{"formula": "RbNb₂O₅", "sg": "Cmmm, #65", "xc": "PET-MAD-S 1.6 (machine-learned potential)", "volume [Å^3/atom]": 12.8}
{"formula": "Cu2ClBr", "sg": "P3m1", "xc": "optB88-vdW", "remark": "without LO-TO splitting", "highest optical phonon frequency at Γ [1/cm]": 229}
{"formula": "VMo₂CrN₄", "sg": "P3̄m1, #164", "xc": "DFT-PBE", "remark": "doubtful: it includes the strain energy of another functional's geometry", "formation energy from the elements [eV/atom]": -0.59}
{"formula": "SnSi₅", "sg": "P3m1, #156", "xc": "DFT-PBEsol", "bulk modulus K [GPa]": 79}
{"formula": "ordered W₀.₅Mo₀.₅PBr", "sg": "P6̄m2, #187", "xc": "DFT (LDA)", "DOS near EF (about ±0.2 eV) [states/eV per atom]": 0.966}
{"formula": "Sn₃ZnO₄", "sg": "R3m, #160", "case": "under 1 GPa pressure", "xc": "DFT (LDA)", "volume [Å^3/atom]": 15.8}
{"formula": "FeIr₃Sn₄", "sg": "R3, #146", "case": "+0.8% equibiaxial strain in (0001)", "xc": "MACE-MPA-0 (machine-learned potential)", "remark": "not the ground state", "volume [Å^3/atom]": 17.4}
{"formula": "K₂Br₃", "sg": "R3̄c, #167", "xc": "DFT-PBE", "DOS near EF (about ±0.2 eV) [states/eV per atom]": 1.046}